First-principles data

At the r²SCAN level, Al₂Au₄Ag₃ (C2/m) shows a states at the Fermi level of 0.23 per eV per atom.

According to r²SCAN, Sn₈ZnSr₄ (Pmm2) has a states at the Fermi level of 0.42 per eV per atom.

According to r²SCAN, La2Pt4CuSi3 (P-4m2) has a states at the Fermi level of 0.39 per eV per atom.

At the r²SCAN level, Rh₂CeNa₃Se₆ (C2/m) shows a states at the Fermi level of 0.31 per eV per atom.

At the r²SCAN level, La2IrPdC (P4/mmm) shows a states at the Fermi level of 0.39 per eV per atom.

According to r²SCAN+rVV10, La3GaO (Pm-3m) has a states at the Fermi level of 0.54 per eV per atom.

According to r²SCAN, AlInPt₂Mg₄ (P6̄m2) has a states at the Fermi level of 0.30 per eV per atom.

At the r²SCAN level, GaCu₂Ba (Pmmn) shows a states at the Fermi level of 0.48 per eV per atom.

According to r²SCAN, Pt₄MgLa (F4̄3m) has a states at the Fermi level of 0.40 per eV per atom.

According to r²SCAN, In₄Sr₃Ge₄ (Immm) has a states at the Fermi level of 0.30 per eV per atom.

At the r²SCAN level, Y₅Si₂As₂ (Cmce) shows a states at the Fermi level of 0.71 per eV per atom.

According to r²SCAN, AgPd₅Te (P4/mmm) has a states at the Fermi level of 0.38 per eV per atom.

At the r²SCAN level, CaPtGe3 (I4mm) shows a states at the Fermi level of 0.28 per eV per atom.

According to r²SCAN, Am₅YN₆ (C2/m) has a states at the Fermi level of 0.82 per eV per atom.

At the r²SCAN level, Ni7Rh (Fm-3m) shows a states at the Fermi level of 1.19 per eV per atom.

At the r²SCAN level, HfZn (Cmcm) shows a states at the Fermi level of 0.77 per eV per atom.